{"formula": "two-step (AB) thermal ALD of Mo on single-crystal Mo(321), A = Mo(C6H6)2, B = O2", "case": "doses: 10 Pa for 2 s then 100 Pa for 10 s, with 5 s purges", "xc": "a mean-field microkinetic model on RPBE//rev-vdW-DF2 (worse than guessing on published processes)", "remark": "this model missed its lab check; the growth of metal is probably false, as such processes give oxides; every site acts as a step edge in the model; the precursor already loosens a ligand as it lands; the model has no sink for the precursor's carbon, so any that stays limits growth; saturation is unsure, as dense layers rebuild the surface; no growth of Mo, with solid Mo4O11 favoured; that may be false, as this functional puts deposition too far uphill; the lack of growth may be false, as a ligand can't leave in the model; a gap in growth may be false, as a full layer can jam in the model", "net growth per cycle (GPC) of Mo at 400 °C [atoms/nm²]": 0.00}
{"formula": "thermal MoSi2 ALD cycle MoO2Br2/purge/SiH4/purge on Si-terminated hex-MoSi2(10-11)", "case": "doses: 10 Pa for 2 s then 100 Pa for 10 s, with 5 s purges", "xc": "a mean-field microkinetic model on optB88-vdW//rev-vdW-DF2 (worse than guessing on published processes)", "remark": "this model missed its lab check; some by-products' volatility is assumed; saturation is unsure, as dense layers rebuild the surface; no growth of MoSi2, with solid SiO2 favoured; that may be false, as this functional puts deposition too far uphill", "net growth per cycle (GPC) of Mo at 200 °C [atoms/nm²]": 0.0086, "net growth per cycle (GPC) of Si at 200 °C [atoms/nm²]": 0.017, "net growth per cycle (GPC) of Mo at 300 °C [atoms/nm²]": 0.00, "net growth per cycle (GPC) of Si at 300 °C [atoms/nm²]": 0.00, "net growth per cycle (GPC) of Mo at 400 °C [atoms/nm²]": 0.00, "net growth per cycle (GPC) of Si at 400 °C [atoms/nm²]": 0.00}
{"formula": "thermal ALD of Mo5Si3 on Si-terminated Mo5Si3(110) from MoO2Br2, then SiHCl3, then H2", "case": "doses: 10 Pa for 2 s then 100 Pa for 10 s then 100 Pa for 10 s, with 5 s purges", "xc": "a mean-field microkinetic model on r2SCAN+rVV10//rev-vdW-DF2 (worse than guessing on published processes)", "remark": "this model missed its lab check; some by-products' volatility is assumed; saturation is unsure, as dense layers rebuild the surface; no growth of Mo5Si3, with solid SiO2 favoured; that may be false, as this functional puts deposition too far uphill", "net growth per cycle (GPC) of Mo at 100 °C [atoms/nm²]": 0.00, "net growth per cycle (GPC) of Si at 100 °C [atoms/nm²]": 0.00, "net growth per cycle (GPC) of Mo at 200 °C [atoms/nm²]": 0.00, "net growth per cycle (GPC) of Si at 200 °C [atoms/nm²]": 0.00, "net growth per cycle (GPC) of Mo at 300 °C [atoms/nm²]": 0.00, "net growth per cycle (GPC) of Si at 300 °C [atoms/nm²]": 0.0075}